- monoclinic Mg₃W₃Si₄O₁₀S₆F₂ (#8): DFT-r2SCAN r2SCAN high-frequency relative permittivity 5.31
- orthorhombic AgCuHgZnBr₆ (#17): DFT-r2SCAN r2SCAN high-frequency relative permittivity 4.48
- tetragonal indium gallium phosphide (InGa₂P₃) (#119): DFT-r2SCAN r2SCAN high-frequency relative permittivity 9.50
- monoclinic Cs₂CdGeTe₄ (#5): DFT-r2SCAN r2SCAN high-frequency relative permittivity 5.66